Simulation summary

amorphous Al-Sn-Zn oxide (Al:Sn:Zn = 1:2:4) | r²SCAN (remark: a learned potential made the glass; not checked against measurements) | average electron effective mass 0.271 m0 | ε∞ 3.89 | density 5.56 g/cm³
anatase TiO2 with 1 Sc for Ti and 1 V for Ti in 16 formula units, lowest arrangement found, stress-free, space group P1, the ideal anatase cell's axes a ≤ b | GGA-PBEsol (remark: not checked against measurements; includes local shifts around the defects) | site-averaged Ti polar displacement δa 0.007 Å | mean Ti polar displacement along the b axis 0.004 Å | c component of the average Ti polar displacement 0.001 Å
zinc-blende GaAs in F-43m, Te on As's site, charge +1, no free-carrier scattering, 1e20 defects/cm³ | r²SCAN + T-matrix and Boltzmann transport (remark: this method missed its lab check on dopants that give free carriers) | mean rate of pure mass-difference scattering of phonons by defects at 0.5 THz 0.0064 ns⁻¹ | mean rate of pure mass-difference scattering of phonons by defects at 1 THz 0.13 ns⁻¹ | mean rate of pure mass-difference scattering of phonons by defects at 1.5 THz 1.3 ns⁻¹ | mean rate of pure mass-difference scattering of phonons by defects at 2 THz 10 ns⁻¹ | mean rate of pure mass-difference scattering of phonons by defects at 3 THz 6.3 ns⁻¹ | mean rate of pure mass-difference scattering of phonons by defects at 4 THz 3.5 ns⁻¹
gas-phase formation of Y(SiH3)Cl2 and HCl from YCl3 and SiH4 by silylation | ωB97X-D3(BJ) | entropy change of the reaction at 298 K and 1 bar 30.6 J/(mol K) | zero-point vibrational energy contribution to the heat of reaction -6.3 kJ/mol
monoclinic HfO2 in P21/c, Mg on Hf's site, net spin 1 μB at charge -1 and 0 μB at charge -2 | HSE (remark: one charge is never the lowest (negative U); such values missed their lab check) | ħΩ (charge -1, -1/-2 configuration coordinate) 29 meV | Franck–Condon relaxation energy in charge state -2 after a vertical transition from charge state -1 1.40 eV | Huang–Rhys factor in charge state -2, starting from the geometry of charge state -1 38 | ħΩ (charge -2, -1/-2 configuration coordinate) 33 meV | emission FWHM at 0 K for electron capture in charge state -1 0.56 eV
gaseous CuCl(CO)⁺, doublet, cation of: carbonylchlorocopper | ωB97X-D3(BJ) | harmonic vibrational frequency of mode 1 of 6 (ascending order) 48 cm⁻¹ | harmonic vibrational frequency of mode 2 of 6 (ascending order) 290 cm⁻¹ | harmonic vibrational frequency of mode 3 of 6 (ascending order) 290 cm⁻¹ | harmonic vibrational frequency of mode 4 of 6 (ascending order) 304 cm⁻¹ | harmonic vibrational frequency of mode 5 of 6 (ascending order) 359 cm⁻¹ | harmonic vibrational frequency of mode 6 of 6 (ascending order) 2362 cm⁻¹
substitutional Mg on an In site with added H near the amorphous Al2O3/amorphous In3GaZn2O8 interface, 2.4 Å into the amorphous In3GaZn2O8 from interface 1 | r²SCAN (remark: one site in one model; one charge is only metastable; the same calculation in HSE06 missed its lab check) | 0/-2 CTL referenced to the VBM of amorphous In3GaZn2O8 2.98 eV
adlayer of MeCp on Si-terminated ZrSi2(021) (axes c < a < b), 0.92 nm² cell | RPBE//rev-vdW-DF2 (remark: not checked against measurements) | average formation energy per adsorbate at a coverage of 1.1 nm⁻², relative to gas-phase CH4 and H2 7.21 eV | average formation energy per adsorbate at a coverage of 2.2 nm⁻², relative to gas-phase CH4 and H2 7.47 eV | average formation energy per adsorbate at a coverage of 3.3 nm⁻², relative to gas-phase CH4 and H2 7.68 eV | average formation energy per adsorbate at a coverage of 4.4 nm⁻², relative to gas-phase CH4 and H2 7.99 eV | average formation energy per adsorbate at a coverage of 5.5 nm⁻², relative to gas-phase CH4 and H2 8.55 eV
T-phase (P42/nmc) ZrO2 (001) film with 6 layers of metal ions and vacuum on both sides, indexed on a 3.6 × 3.6 × 5.2 Å cell, bare | r²SCAN+rVV10 (remark: not checked against measurements) | ⟨dM–O⟩ for surface μ_2-O 2.03 Å | mean Bader charge qB of μ_2-O at the surface -1.27 e | ⟨dM–O⟩ for surface μ_4-O 2.25 Å | mean Bader charge qB of μ_4-O at the surface -1.34 e
Mn at the Σ11 (113)[1-10] symmetric tilt grain boundary in fcc Ir, substituting for Ir, 2.72 solute atoms per nm² | PBEsol + Landauer transport (remark: the same calculation in r2SCAN missed its lab check on pure metals' clean boundaries; what a magnetic solute adds depends strongly on the functional; may not be converged) | spin-up specific resistance 0.647 fΩ m² | RA of the spin-down channel alone 0.815 fΩ m²
carborundum (SiC) in P63mc, no. 186, primary Si recoil, 4H polytype, on one of the polytype's inequivalent sites, bonded to 4 C, 192-atom cell at 0 K, kicked along [-0.2 -0.8 1 0.35], 54° from pointing at a bonded neighbour, on a line that passes 0.7 Å from the Si atom 4.3 Å ahead | r²SCAN molecular dynamics (remark: not checked against measurements) | total formation energy of the relaxed defects left by a recoil of 67.5 eV 17.93 eV | total formation energy of the relaxed defects left by a recoil of 74 eV 19.58 eV
Si in Fd-3m, In on Si's site at the intrinsic stacking fault on (111), charge -1 | HSE06 on r²SCAN geometries (VASP) (remark: not checked against measurements) | segregation energy at the site closest to the fault plane (negative = bound) -0.106 eV
reaction Ru(chd)(CO)3* → Ru(cyclo[CH2CHCHCHCHCH])(CO)3* + H* on Ru/Si-terminated CsCl-type RuSi(110), chd: 1,3-cyclohexadiene | RPBE//rev-vdW-DF2 (remark: the barrier may be too low, as DFT didn't follow the whole path; the reactant is unbound in this method, so this means little) | energy barrier for the surface reaction from the adsorbed initial state 1.02 eV
cyclo[C(CHC)CHCHCHCH] adsorbed on Rh(111) precovered with 3.0 I per nm², 1.01 nm² cell | rev-vdW-DF2 (remark: this method missed its lab check on clean surfaces) | E_form using CH4 gas and H2 gas as references 6.49 eV | coverage-induced change in adsorption energy from the clean surface (positive if weaker) 0.44 eV
Ge(100)-(2×1), with one Cl on each dimer atom, etch step (*Ge)2(*GeCl)GeCl + HF(g) → (*Ge)2GeClF + *GeHCl (HF breaking the Ge-Ge dimer bond), 1.28 nm² cell | HSE06-D3(BJ)//r²SCAN+rVV10 (remark: not checked against measurements) | adsorption energy of the pre-reaction complex (negative if exothermic) -0.16 eV | E(product) − E(separated reactants) 0.50 eV | relative energy of the product at the best site found (separated reactants as zero) 0.40 eV
SrSnO3 crystallized in a perovskite lattice, (111) film at +2% biaxial strain, space group P21/c, pseudocubic axes a ≤ b ≤ c | r²SCAN+rVV10 (remark: not checked against measurements) | a-axis lattice constant 4.070 Å | unit-cell dimension b 4.070 Å | unit-cell dimension c 4.076 Å | formula-unit volume 67.47 Å^3 | average M–X–M angle between connected octahedra 158.0 degrees | greatest deviation of any interaxial angle from 90° 1.4 degrees
copper (Cu) in Fm-3m, no. 225, Al_Cu–P_Cu defect pair, 108-site supercell, 3.65 Å apart, on lattice sites 3.57 Å apart, sharing 4 host neighbours | RPBE on rescaled r²SCAN geometries (remark: the same calculation in r2SCAN missed its lab check on indium's pairs in Cu and Ag; may not be converged with the k-mesh) | Eb (positive if bound) -0.004 eV
columbium (Nb) in Im-3m, no. 229, W on a lattice site | LAK + defect scattering theory | Δρ0/c in the dilute limit 0.496 μΩ cm per at.%
Al/Ir-terminated IrAl(110) with one Al atom 4.4 Å below the surface replaced by Ta | BEEF-vdW on rescaled rev-vdW-DF2 geometries (remark: the same calculation in rev-vdW-DF2 missed its lab check on pure metals) | substitution energy of Ta for Al relative to bulk Ta and bulk Al 1.33 eV
bare (0001) face of ruthenium, reaction [C5H7N2]* + Ru(tmm)(CO)3 → [C5H7N2]Ru(tmm)(CO)2* + CO (Ru(tmm)(CO)3 = tricarbonyl(trimethylenemethane)ruthenium) at a full inhibitor layer of 1,3-dimethylimidazol-2-ylidene (bound by IMe → C5H7N2* + ½ H2; 3.8 per nm²), less one molecule per cell,, 1.57 nm² cell, gas at 10 Pa | transition-state theory on r²SCAN+rVV10 (remark: not checked against measurements; from a constrained structure, not a true saddle; the product can fall back, so it assumes a further step that takes 1 s; the top may be a constrained point on the way into the layer; with estimated vibrations) | log10 of the net turnover frequency in s⁻¹ at 150 °C, neglecting competing reactions -11.0 | log10 of the net turnover frequency in s⁻¹ at 250 °C, neglecting competing reactions -10.9 | log10 of the net turnover frequency in s⁻¹ at 350 °C, neglecting competing reactions -9.2
Hf0.5Zr0.5O2 + 6.25 at.% Pb (cation basis), orthorhombic Pbca, antipolar, with 3.12% of O sites empty to balance the dopant charge, stress-free, one quasi-random Hf15Zr15Pb2O62 cell | r²SCAN+rVV10 | mean qB(Pb) 1.37 e | mean qB(Hf) 2.72 e | mean qB(Zr) 2.68 e | mean qB(O) -1.35 e
Cu2O(100) with a bridging OH density of 5.6 nm⁻², as a model of the native oxide on Cu, reaction Ru(EtCp)2 → C14H17Ru* + H* (by C-H scission, and then H2O leaves to the gas; Ru(EtCp)2 = bis(ethylcyclopentadienyl)ruthenium) at a full inhibitor layer of aniline (bound by aniline + OH* → C6H6N* + H2O; 4.2 per nm²), less one molecule per cell,, 1.43 nm² cell | rev-vdW-DF2//r²SCAN+rVV10 (remark: not checked against measurements) | reaction energy to the adsorbed products, relative to the separated reactants 0.58 eV | E(separated products) − E(separated reactants) 1.53 eV
In-Ga-Zn oxide (amorphous, 2:1:2 metal atomic ratio), O atom (of a hydroxyl; neighbours Zn at 2.11 Å (which has 4 O), In at 2.28 Å (5 O), In at 2.48 Å (5 O); H at 0.982 Å; 0.98 Å from the defect) at interstitial H (charge +1; as a hydroxyl; nearest metals In at 2.5 Å, Zn at 2.7 Å, In at 2.8 Å, Ga at 2.9 Å and In at 3.1 Å) | r²SCAN ΔSCF (remark: a learned potential made the glass; without the cell's charged background, about 0.2 eV higher per unit of positive charge) | O 1s BE shift vs. mean O BE of the defect-free film 1.18 eV
gas-phase ion-pair formation e⁻ + AlMe2Br → AlMe2⁺ + Br⁻ + e⁻ | r²SCAN-D4//ωB97X-D3(BJ) (remark: not checked against measurements) | 0 K thermochemical limit for the reaction 7.46 eV
HfSiO4 in I41/amd, N on O's site next to N on O's site, charge 0, atom: N with 1 N at 1.53 Å, 1 Si at 1.69 Å and 1 Hf at 2.06 Å, part of the defect | r²SCAN | ground-state Bader charge of N -1.36 e
amorphous InGaZnO4 quenched at 270 K/ps, Zn atom (neighbours O at 1.90, 2.01 and 2.04 Å; H at 1.63 Å; nearest metal Zn at 2.68 Å; 1.63 Å from the defect) at an O vacancy holding one H (charge 0; as H on metal; the missing O was bonded to 1 In, 1 Ga and 2 Zn; nearest metals Zn at 1.7 Å, In at 2.1 Å, Ga at 2.3 Å, Zn at 2.4 Å and In at 3.4 Å) | r²SCAN (remark: a learned potential made the glass; it may ionize in a larger cell; this form is never the stable one in HSE06) | site-projected s spin magnetisation (PAW sphere) 0.021 electrons | p-orbital spin population in the atom's PAW sphere 0.019 electrons | d component of the site-projected spin magnetisation (PAW sphere) 0.010 electrons
Mo(CH3)F4 on the (110) surface of molybdenum | rev-vdW-DF2 (remark: this method missed its lab check; some starts fell apart, so it may be short-lived) | formation energy (reference phases: Mo(s), CH4(g), HF(g), H2(g)) -3.31 eV
reactant complex of the gas-phase ligand exchange SiHCl3 + Al(N(CH3)2)3 → SiHCl2N(CH3)2 + Al(N(CH3)2)2Cl, singlet | PW6B95-D3(BJ)//ωB97X-D3(BJ) (remark: not checked against measurements) | 298 K enthalpy referenced to the isolated reactants -37.0 kJ/mol
Al5Mo in R-3c, 0.2 at.% excess Mo | RPBE + dilute-defect thermodynamics (remark: the same calculation in r2SCAN missed its lab check on diffusion in compounds; a lower path may exist) | effective Ea of diffusion by the divacancy mechanism at 300 °C, basal plane, sum of formation and migration energies 6.58 eV | basal-plane apparent activation energy for diffusion by the Mo interstitial mechanism at 300 °C, formation plus migration 4.86 eV
an isolated pair of neutral B and Nb atoms, lowest electronic state found, head-on collision, by centre-of-mass energy | scalar-relativistic Hartree-Fock (remark: not checked against measurements) | minimum internuclear distance at a collision energy of 3000 eV 0.2335 Å
gaseous [Sn(OiPr)4]2 | PBE0-D3(BJ) | closest Sn-O separation between the central atom and its ligands 1.955 Å | longest Sn-O bond length, centre to ligand 2.173 Å | IAO partial charge of the central Sn atom 1.78 e | q(Sn) of the central atom from Bader analysis 2.53 e | M···M distance (M = central atom) 3.421 Å
zinc-blende aluminium arsenide in F-43m, no. 216, missing Al atom, in its lowest form at each charge | HSE (remark: the spin is unsure; not checked against measurements) | formation energy change ΔE_form of the defect in charge state 0 for a -1.5% hydrostatic change in cell volume -48 meV | formation energy change ΔE_form of the defect in charge state 0 for a +1.5% hydrostatic change in cell volume 25 meV | ΔEf at -2% biaxial strain in the (001) plane, lowest-energy defect orientation, q = 0 -106 meV | ΔEf at +2% biaxial strain in the (001) plane, lowest-energy defect orientation, q = 0 0 meV | ΔE_form (-1% strain, uniaxial stress ∥ [110], q = 0, most stable orientation) -20 meV | ΔE_form (+1% strain, uniaxial stress ∥ [110], q = 0, most stable orientation) 6 meV